atomic H adsorbed on hydroxylated bixbyite Y2O3(111), with 3.1 bridging OH per nm² (θ = 0.52 nm⁻²) was studied in r2SCAN+rVV10, where its shortest H_ads–O_surf bond distance equals 0.96 Å.
atomic H adsorbed on hydroxylated monoclinic HfO2(001), with 7.6 bridging OH per nm² (coverage 0.95 per nm²) was studied in r2SCAN+rVV10, where its shortest H_ads–O_surf bond distance equals 0.96 Å.
atomic H adsorbed on hydroxylated wurtzite ZnO(0001), with 5.6 bridging OH per nm² (coverage 0.92 per nm²) was studied in r2SCAN+rVV10 (remark: a self-trapped state could be lower; the gap nearly closes, so it's sensitive to the cell and method; the slab has an unscreened polarization field; a bond of the surface opens), where its shortest H_ads–O_surf bond distance equals 0.99 Å.